{"compound": "CdGe2Sn3Se6", "space_group": "C2/m", "method": "r2SCAN meta-GGA", "ΔHf [eV atom⁻¹]": -0.33}
{"compound": "MgGaAlO4", "space_group": "Imma", "method": "DFT (PBEsol)", "ΔHf [eV atom⁻¹]": -2.62}
{"compound": "Tl3VSe2S2", "space_group": "Fmm2", "method": "HSE06 hybrid DFT", "ΔHf [eV atom⁻¹]": -0.64}
{"compound": "SnGeBi2Se5", "space_group": "R3m", "method": "rVV10", "ΔHf [eV atom⁻¹]": -0.34}
{"compound": "PtNi5", "space_group": "P4/mmm", "method": "r2SCAN meta-GGA", "ΔHf [eV atom⁻¹]": 0.00}
{"compound": "SrIrZn2", "space_group": "R3m", "method": "DFT-LDA", "ΔHf [eV atom⁻¹]": -0.27}
{"compound": "FeBe3", "space_group": "P4/mmm", "method": "HSE06 hybrid DFT", "remark": "not the ground state; doubtful: it relaxed to a cell whose proportions differ from the given one's by over 8%", "ΔHf [eV atom⁻¹]": -0.04}
{"compound": "Ta2WCN2", "space_group": "Cm", "method": "HSE06 hybrid DFT", "remark": "doubtful: it includes the strain energy of another functional's geometry", "ΔHf [eV atom⁻¹]": -0.86}
{"compound": "Ca2AlGaTa2O10", "space_group": "C2", "method": "MACE-MPA-0 (machine-learned potential)", "ΔHf [eV atom⁻¹]": -3.04}
{"compound": "MgZrP2", "space_group": "R-3m", "method": "DFT (PBEsol)", "ΔHf [eV atom⁻¹]": -0.94}
{"compound": "TaSbO5", "space_group": "P4/n", "method": "r2SCAN meta-GGA", "ΔHf [eV atom⁻¹]": -2.14}
{"compound": "Pt5Ga", "space_group": "P-62m", "method": "DFT (PBEsol)", "ΔHf [eV atom⁻¹]": -0.21}